Computed values

otherwise H-covered Si(001)-2×1, with its top layer of Ge, band of the symmetric Ge-B stretch of BH2 bonded to two Ge (one mode per cell) at the reacting site after the step B2H6(g) → BH3* + BH3(g) (at the two atoms of one dimer (bare Ge and bare Ge)), 2.4 nm² cell by GGA-PBEsol (remark: not checked against measurements; the product may have lower forms; rough, from few k-points) => IR intensity per cell summed over both in-plane directions 0.5 km/mol
dehydrated surface of amorphous SiO2 with strained, exposed silicon sites and free OH groups at 1.4 nm⁻², band of the Si-O stretch of OH bonded to Si (mixed with the motion of the slab's own bonds; one mode per cell) at the reacting site before the step O-H* + HfCl4 → O-HfCl3* + HCl, supercell cross-section 1.5 nm² by r2SCAN+rVV10 (remark: not checked against measurements; one small patch, and a learned potential made the glass) => surface-normal component of the infrared intensity per cell 18 km/mol